Calculated properties

1. FeMn2Ni [P2/m]: DFT (PBEsol) (remark: doubtful) density of electronic states g(E) within roughly 0.2 eV on either side of the Fermi level 1.548 states/eV per atom, Fermi velocity averaged over the Fermi surface 2.352 10⁵ m/s, spin polarization P close to the Fermi level -2.77 %, largest atomic spin magnetic moment 1.646 μB, polarization-averaged intraband plasma energy 5.429 eV, orientationally averaged ρλ figure of merit 5.180 10⁻¹⁶ Ω m²
2. Zn4P2S [P4/mmm]: DFT (PBE) (remark: doubtful) density of electronic states g(E) within roughly 0.2 eV on either side of the Fermi level 0.294 states/eV per atom